[rev-vdW-DF2 with HSE06 band edges] ceria (CeO₂), W-for-Ce substitution, each chemical potential set to the energy per atom of the pure element (remark: not checked against measurements): ΔH_f (E_F = E_VBM + E_g/2) = 3.50 eV, most stable charge state with the Fermi level at midgap = 2 e
[r²SCAN+rVV10 with HSE06 band edges] 2H-MoS2 (space group P63/mmc), interstitial Pt, with the pure elements as reservoirs (remark: a lower state may be missing; not checked against measurements): ΔH_f (E_F = E_VBM + E_g/2) = 1.74 eV, most stable charge state with the Fermi level at midgap = 0.00 e
[rev-vdW-DF2 with HSE06 band edges] wurtzite CdSe (space group P6₃mc, #186), interstitial Si atom, each chemical potential set to the energy per atom of the pure element (remark: a lower state may be missing; not checked against measurements): ΔH_f (E_F = E_VBM + E_g/2) = 1.74 eV, most stable charge state with the Fermi level at midgap = 2 e
[r²SCAN with HSE06 band edges] CuAu-ordered GaAlAs2 (space group P-4m2), interstitial Na, an ordered alloy, with the pure elements as reservoirs (remark: a lower state may be missing; not checked against measurements): ΔH_f (E_F = E_VBM + E_g/2) = 0.73 eV, most stable charge state with the Fermi level at midgap = 1 e
[HSE06] ferroelectric TaLiO₃ (space group R3c, #161), Al-for-Ta substitution, each chemical potential set to the energy per atom of the pure element (remark: a hybrid suits this metal reservoir poorly; not checked against measurements): ΔH_f (E_F = E_VBM + E_g/2) = 2.93 eV, most stable charge state with the Fermi level at midgap = -2 e, ΔE_f(q = -2) with the Fermi energy at the VBM = 8.41 eV
[rev-vdW-DF2 with HSE06 band edges] zinc-blende SiC, Bi-for-Si substitution, each chemical potential set to the energy per atom of the pure element (remark: not converged with the cell's size; not checked against measurements): ΔH_f (E_F = E_VBM + E_g/2) = 5.04 eV, most stable charge state with the Fermi level at midgap = 1 e
[r²SCAN with HSE06 band edges] ferroelectric NbLiO₃ (space group R3c, #161), Ge-for-Li substitution, each chemical potential set to the energy per atom of the pure element (remark: not checked against measurements): ΔH_f (E_F = E_VBM + E_g/2) = -0.01 eV, most stable charge state with the Fermi level at midgap = 3 e
[HSE06] rhombohedral TiBaO₃, As-for-Ti substitution, each chemical potential set to the energy per atom of the pure element (remark: a hybrid suits this metal reservoir poorly; not checked against measurements): ΔH_f (E_F = E_VBM + E_g/2) = 6.30 eV, most stable charge state with the Fermi level at midgap = 1 e, ΔE_f(q = +1) with the Fermi energy at the VBM = 4.16 eV, ΔE_f(q = -1) with the Fermi energy at the VBM = 9.67 eV
[rev-vdW-DF2 with HSE06 band edges] Al₇InN₈ (space group Cm, #8), Ge-for-Al substitution, ordered alloy, Wyckoff position 4b coordinated by 4 N atoms at 1.89 Å on average, using elemental reservoirs (remark: not checked against measurements): ΔH_f (E_F = E_VBM + E_g/2) = 2.60 eV, most stable charge state with the Fermi level at midgap = 1 e
[r²SCAN with HSE06 band edges] Si₂ON₂ (space group Cmc2₁, #36), Gd-for-Si substitution, each chemical potential set to the energy per atom of the pure element (remark: not converged with the cell's size; the guest's 4f shell is frozen; not checked against measurements): ΔH_f (E_F = E_VBM + E_g/2) = 1.74 eV, most stable charge state with the Fermi level at midgap = -1 e
[rev-vdW-DF2 with HSE06 band edges] α-quartz SiO2 (space group P3221), P on O's site, with the pure elements as reservoirs (remark: not converged with the cell's size; not checked against measurements): ΔH_f (E_F = E_VBM + E_g/2) = 6.61 eV, most stable charge state with the Fermi level at midgap = 0.00 e
[HSE06] wurtzite BeO (space group P6₃mc, #186), interstitial Mg atom, each chemical potential set to the energy per atom of the pure element (remark: a lower state may be missing; not checked against measurements): ΔH_f (E_F = E_VBM + E_g/2) = 6.02 eV, most stable charge state with the Fermi level at midgap = 2 e, ΔE_f(q = +2) with the Fermi energy at the VBM = -3.55 eV
[HSE06] wurtzite GaN (space group P63mc), Hg on Ga's site, with the pure elements as reservoirs (remark: not checked against measurements): ΔH_f (E_F = E_VBM + E_g/2) = 4.93 eV, most stable charge state with the Fermi level at midgap = -1 e, ΔE_f(q = +1) with the Fermi energy at the VBM = 5.65 eV, ΔE_f(q = 0) with the Fermi energy at the VBM = 5.84 eV, ΔE_f(q = -1) with the Fermi energy at the VBM = 6.53 eV
[r²SCAN with HSE06 band edges] ZrO₂ (space group Pca2₁, #29), Al-for-Zr substitution, each chemical potential set to the energy per atom of the pure element (remark: not checked against measurements): ΔH_f (E_F = E_VBM + E_g/2) = 3.47 eV, most stable charge state with the Fermi level at midgap = -1 e
[HSE06] InAs, Gd-for-In substitution, each chemical potential set to the energy per atom of the pure element (remark: the guest's 4f shell is frozen; not checked against measurements): ΔH_f (E_F = E_VBM + E_g/2) = -1.12 eV, most stable charge state with the Fermi level at midgap = 0.00 e, ΔE_f(q = 0) with the Fermi energy at the VBM = -1.12 eV
[rev-vdW-DF2 with HSE06 band edges] B₄C (space group Cm, #8), interstitial Fe atom, each chemical potential set to the energy per atom of the pure element (remark: a lower state may be missing; not checked against measurements): ΔH_f (E_F = E_VBM + E_g/2) = 3.54 eV, most stable charge state with the Fermi level at midgap = 0.00 e
[rev-vdW-DF2 with HSE06 band edges] h-BN (space group P63/mmc), interstitial Ni, with the pure elements as reservoirs (remark: a lower state may be missing; not checked against measurements): ΔH_f (E_F = E_VBM + E_g/2) = 2.96 eV, most stable charge state with the Fermi level at midgap = 0.00 e
[rev-vdW-DF2 with HSE06 band edges] HfZrO4 (space group P21), P on Hf's site, an ordered alloy, with the pure elements as reservoirs (remark: not checked against measurements): ΔH_f (E_F = E_VBM + E_g/2) = 6.88 eV, most stable charge state with the Fermi level at midgap = 1 e
[r²SCAN with HSE06 band edges] B-Nb2O5 (space group C2/c), F on O's site, on the 8f site with 2 Nb neighbours at a mean 1.94 Å, with the pure elements as reservoirs (remark: not checked against measurements): ΔH_f (E_F = E_VBM + E_g/2) = -1.93 eV, most stable charge state with the Fermi level at midgap = 1 e
[HSE06] Ge, interstitial K atom, each chemical potential set to the energy per atom of the pure element (remark: an unsure finite-size correction; a lower state may be missing; not checked against measurements): ΔH_f (E_F = E_VBM + E_g/2) = 3.24 eV, most stable charge state with the Fermi level at midgap = 1 e, ΔE_f(q = +1) with the Fermi energy at the VBM = 2.87 eV
[r²SCAN with HSE06 band edges] Ta₃N₅ (space group Cmcm, #63), As-for-Ta substitution, Wyckoff position 8f, coordinated by 6 N at 2.09 Å on average, all Δμ = 0 (remark: a lower state may be missing; not checked against measurements): ΔH_f (E_F = E_VBM + E_g/2) = 5.96 eV, most stable charge state with the Fermi level at midgap = 0.00 e
[r²SCAN+rVV10 with HSE06 band edges] monoclinic As2Se3 (space group P21/c), Hf on As's site, on the 4e site with 3 Se neighbours at a mean 2.42 Å, with the pure elements as reservoirs (remark: not checked against measurements): ΔH_f (E_F = E_VBM + E_g/2) = -2.20 eV, most stable charge state with the Fermi level at midgap = 1 e
[r²SCAN with HSE06 band edges] monoclinic HfO₂, interstitial Mn atom, growth conditions chosen to minimise the dopant's formation energy, Mn chemical potential 0 eV referenced to the element (remark: a lower state may be missing; not checked against measurements): ΔH_f (E_F = E_VBM + E_g/2) = 1.25 eV
[HSE06] tetragonal perovskite TiPbO₃, Si-for-O substitution, 1b site, 1 Ti neighbours, mean distance 1.76 Å, μ_i = μ_i(elemental phase) (remark: an unsure finite-size correction; not checked against measurements): ΔH_f (E_F = E_VBM + E_g/2) = 2.17 eV, most stable charge state with the Fermi level at midgap = 6 e, ΔE_f(q = +6) with the Fermi energy at the VBM = -7.26 eV
[rev-vdW-DF2 with HSE06 band edges] cristobalite-like GeSe₂ (space group I4̄2d, #122), Mo-for-Ge substitution, each chemical potential set to the energy per atom of the pure element (remark: not checked against measurements): ΔH_f (E_F = E_VBM + E_g/2) = 1.01 eV, most stable charge state with the Fermi level at midgap = 1 e
[r²SCAN with HSE06 band edges] cubic Y₂O₃, Mo-for-Y substitution, Wyckoff 8a site with 6 O neighbours, mean distance 2.28 Å, chemical potentials set to the elemental phases (remark: not checked against measurements): ΔH_f (E_F = E_VBM + E_g/2) = 5.30 eV, most stable charge state with the Fermi level at midgap = 1 e
[rev-vdW-DF2 with HSE06 band edges] tetragonal rutile SnO₂, Cl-for-O substitution, each chemical potential set to the energy per atom of the pure element (remark: not converged with the cell's size; not checked against measurements): ΔH_f (E_F = E_VBM + E_g/2) = 2.35 eV, most stable charge state with the Fermi level at midgap = 1 e
[HSE06] zinc-blende GeSi, Bi-for-Ge substitution, each chemical potential set to the energy per atom of the pure element (remark: not checked against measurements): ΔH_f (E_F = E_VBM + E_g/2) = 1.50 eV, most stable charge state with the Fermi level at midgap = 1 e, ΔE_f(q = +1) with the Fermi energy at the VBM = 0.95 eV
[HSE06] cuprite Cu₂O, Zn-for-Cu substitution, each chemical potential set to the energy per atom of the pure element (remark: not checked against measurements): ΔH_f (E_F = E_VBM + E_g/2) = 0.31 eV, most stable charge state with the Fermi level at midgap = 1 e, ΔE_f(q = +1) with the Fermi energy at the VBM = -0.70 eV, ΔE_f(q = 0) with the Fermi energy at the VBM = 0.67 eV, ΔE_f(q = -1) with the Fermi energy at the VBM = 2.59 eV
[HSE06] alpha-As₂Te₃ (space group C2/m, #12), interstitial Mg atom, each chemical potential set to the energy per atom of the pure element (remark: a lower state may be missing; not checked against measurements): ΔH_f (E_F = E_VBM + E_g/2) = -0.95 eV, most stable charge state with the Fermi level at midgap = 2 e, ΔE_f(q = +2) with the Fermi energy at the VBM = -1.71 eV
[HSE06] monoclinic Ga₂O₃, Pt-for-Ga substitution, 4i Wyckoff site, 6 O neighbours, mean distance 2.00 Å, chemical potentials set to the elemental phases (remark: a lower state may be missing; a hybrid suits this metal reservoir poorly; not checked against measurements): ΔH_f (E_F = E_VBM + E_g/2) = 3.54 eV, most stable charge state with the Fermi level at midgap = 1 e, ΔE_f(q = +2) with the Fermi energy at the VBM = 1.32 eV, ΔE_f(q = +1) with the Fermi energy at the VBM = 1.43 eV, ΔE_f(q = 0) with the Fermi energy at the VBM = 4.96 eV, ΔE_f(q = -1) with the Fermi energy at the VBM = 9.01 eV
[r²SCAN with HSE06 band edges] GaAs, Er-for-Ga substitution, each chemical potential set to the energy per atom of the pure element (remark: the guest's 4f shell is frozen; not checked against measurements): ΔH_f (E_F = E_VBM + E_g/2) = -0.37 eV, most stable charge state with the Fermi level at midgap = 0.00 e